DFT results

r2SCAN+rVV10 shifted to the HSE06 gap run on francium lithium aluminum phosphide Fr₂LiAlP₂ (Ibam, no. 72) finished: a-axis refractive index at 589 nm = 3.03, n (E ∥ b, λ = 589 nm) = 2.89, real part of the refractive index for E ∥ c at 589 nm = 3.06
r2SCAN+rVV10 shifted to the HSE06 gap run on mercury protactinium bromide Hg₂PaBr₄ (C2/m, no. 12) finished: 589 nm refractive index along an indicatrix axis inclined at 44° to a = 2.24, n (E ∥ b, λ = 589 nm) = 2.36, refractive index at 35° from [001] at a wavelength of 589 nm = 2.44
r2SCAN shifted to the HSE06 gap run on magnesium rhodium tin oxide MgRh₂SnO₆ (R3, no. 146) finished: n_⊥c (λ = 589 nm) = 2.65, real part of the refractive index for E ∥ c at 589 nm = 2.72
r2SCAN shifted to the HSE06 gap run on copper gallium molybdenum oxide CuGaMo₂O₈ (C2/c, no. 15) finished: n (E ∥ b, λ = 589 nm) = 2.97, refractive index at 27° from [001] at a wavelength of 589 nm = 3.51, 589 nm refractive index along an indicatrix axis inclined at 27° to a = 3.93
r2SCAN+rVV10 shifted to the HSE06 gap run on cesium potassium copper arsenide CsK₄CuAs₂ (P6₃/mmc, no. 194) finished: n_⊥c (λ = 589 nm) = 2.81, real part of the refractive index for E ∥ c at 589 nm = 3.75
r2SCAN+rVV10 shifted to the HSE06 gap run on Br8 Na1 Sb1 Sr2 (P2/m, no. 10) finished: 589 nm refractive index along an indicatrix axis inclined at 34° to a = 2.04, refractive index at 35° from [001] at a wavelength of 589 nm = 2.05, n (E ∥ b, λ = 589 nm) = 2.07
r2SCAN shifted to the HSE06 gap run on Rb₃CmV₂O₈ (P3̄m1, no. 164) finished: n_⊥c (λ = 589 nm) = 1.86, real part of the refractive index for E ∥ c at 589 nm = 1.90
r2SCAN+rVV10 shifted to the HSE06 gap run on As6 Si2 Sr5 (Pbam, no. 55) finished: a-axis refractive index at 589 nm = 3.33, n (E ∥ b, λ = 589 nm) = 3.36, real part of the refractive index for E ∥ c at 589 nm = 3.33